Computed values

Formula, Symmetry, Functional, Result
RhSnTi, Cm, r²SCAN, nearest-neighbour Ti–Rh distance 2.57 angstrom; nearest-neighbour Rh–Sn distance 2.63 angstrom
B7Gd3Mn, Cmcm, r²SCAN, shortest B–B distance 1.72 angstrom; nearest-neighbour Mn–B distance 2.26 angstrom; nearest-neighbour Gd–B distance 2.64 angstrom
AgLaMgPd, R3m, r²SCAN, nearest-neighbour Mg–Pd distance 2.74 angstrom; nearest-neighbour Mg–Ag distance 2.82 angstrom; nearest-neighbour La–Pd distance 3.05 angstrom
K2O7P2Pb, P-1, r²SCAN, nearest-neighbour P–O distance 1.51 angstrom; nearest-neighbour Pb–O distance 2.37 angstrom; nearest-neighbour K–O distance 2.67 angstrom
AuCuF5, P-1, r²SCAN, nearest-neighbour Cu–F distance 1.86 angstrom; nearest-neighbour Au–F distance 1.94 angstrom
Nb6O, C2/m, r²SCAN, nearest-neighbour Nb–O distance 2.07 angstrom
Cr4CuGaTe8, F-43m, r2SCAN+rVV10, nearest-neighbour Cu–Te distance 2.58 angstrom; nearest-neighbour Ga–Te distance 2.64 angstrom; nearest-neighbour Cr–Te distance 2.71 angstrom
PtRhSn2, Pmc2_1, r²SCAN, nearest-neighbour Rh–Sn distance 2.63 angstrom; nearest-neighbour Pt–Sn distance 2.68 angstrom
C14H11IN2S, P-1, r2SCAN+rVV10, nearest-neighbour C–H distance 1.08 angstrom; nearest-neighbour C–N distance 1.33 angstrom; shortest C–C distance 1.36 angstrom; nearest-neighbour C–S distance 1.73 angstrom; nearest-neighbour C–I distance 2.09 angstrom
Fe3La, R-3m, r²SCAN, shortest Fe–Fe distance 2.51 angstrom; nearest-neighbour La–Fe distance 3.05 angstrom
Br2FLa, R3m, r2SCAN+rVV10, nearest-neighbour La–F distance 2.43 angstrom; nearest-neighbour La–Br distance 3.12 angstrom
Hf2TaPd, P4/mmm, r²SCAN, nearest-neighbour Hf–Pd distance 2.88 angstrom; nearest-neighbour Hf–Ta distance 2.95 angstrom
Al13Mn4Si4, F-43m, r²SCAN, nearest-neighbour Mn–Si distance 2.34 angstrom; nearest-neighbour Al–Si distance 2.40 angstrom; nearest-neighbour Mn–Al distance 2.42 angstrom
Hf4CuInC2, P-6m2, r²SCAN, nearest-neighbour Hf–C distance 2.25 angstrom; nearest-neighbour Hf–Cu distance 2.78 angstrom; nearest-neighbour Hf–In distance 3.13 angstrom
Cu6Mg6Sr, Immm, r²SCAN, shortest Cu–Cu distance 2.60 angstrom; nearest-neighbour Mg–Cu distance 2.70 angstrom; shortest Mg–Mg distance 2.79 angstrom; nearest-neighbour Sr–Mg distance 3.15 angstrom
Co3Ir12Rh, P4/mmm, r²SCAN, nearest-neighbour Co–Ir distance 2.67 angstrom; shortest Ir–Ir distance 2.68 angstrom; nearest-neighbour Rh–Ir distance 2.68 angstrom
I2InLi, Pnma, r2SCAN+rVV10, nearest-neighbour Li–I distance 2.70 angstrom; nearest-neighbour In–I distance 3.36 angstrom
RbLiFe2Cl6, P1, r2SCAN+U+rVV10, nearest-neighbour Fe–Cl distance 2.30 angstrom; nearest-neighbour Li–Cl distance 2.34 angstrom; nearest-neighbour Rb–Cl distance 3.29 angstrom
AtBrCa, C2/m, r2SCAN+rVV10, nearest-neighbour Ca–Br distance 2.90 angstrom; nearest-neighbour Ca–At distance 3.21 angstrom
AcWO4, C2/c, r2SCAN+U, nearest-neighbour W–O distance 1.87 angstrom; nearest-neighbour Ac–O distance 2.52 angstrom
C8H18Cl2N2PtS2, P-1, r2SCAN+rVV10, nearest-neighbour N–H distance 1.02 angstrom; nearest-neighbour H–C distance 1.09 angstrom; nearest-neighbour N–C distance 1.29 angstrom; nearest-neighbour C–S distance 1.73 angstrom; nearest-neighbour N–Pt distance 2.00 angstrom; nearest-neighbour Pt–Cl distance 2.32 angstrom
HfIrMnZr, F-43m, r²SCAN, nearest-neighbour Hf–Mn distance 2.79 angstrom; nearest-neighbour Zr–Ir distance 2.79 angstrom; nearest-neighbour Zr–Mn distance 2.79 angstrom
Hf2Nb2Ru, I4/mmm, r²SCAN, shortest Nb–Nb distance 2.76 angstrom; nearest-neighbour Hf–Ru distance 2.82 angstrom
GaKO6Se2, Pnma, r²SCAN, nearest-neighbour Se–O distance 1.70 angstrom; nearest-neighbour Ga–O distance 1.96 angstrom; nearest-neighbour K–O distance 2.83 angstrom
Fe5NiRh6, Cmmm, r²SCAN, nearest-neighbour Fe–Rh distance 2.56 angstrom; nearest-neighbour Ni–Rh distance 2.60 angstrom
Ni7ZnP2, I4/mmm, r²SCAN, nearest-neighbour Ni–P distance 2.18 angstrom; shortest Ni–Ni distance 2.53 angstrom; nearest-neighbour Ni–Zn distance 2.53 angstrom
C2CrY, P6_3/mmc, r²SCAN, shortest C–C distance 1.49 angstrom; nearest-neighbour Cr–C distance 2.10 angstrom; nearest-neighbour Y–C distance 2.57 angstrom
GaIn4, P-1, r²SCAN, nearest-neighbour In–Ga distance 2.94 angstrom
La2P4Pd3Zn, P-4m2, r²SCAN, nearest-neighbour Pd–P distance 2.42 angstrom; nearest-neighbour Zn–P distance 2.53 angstrom; nearest-neighbour La–P distance 3.18 angstrom
C15 LaOs2, Fd-3m, r²SCAN, shortest Os–Os distance 2.73 angstrom; nearest-neighbour La–Os distance 3.20 angstrom
Sc5GeTe5, C2/m, r2SCAN+rVV10, nearest-neighbour Sc–Ge distance 2.70 angstrom; nearest-neighbour Sc–Te distance 2.86 angstrom
Ce2Rb3S6Sr, C2/m, r2SCAN+rVV10, nearest-neighbour Ce–S distance 2.80 angstrom; nearest-neighbour Sr–S distance 2.98 angstrom; nearest-neighbour Rb–S distance 3.25 angstrom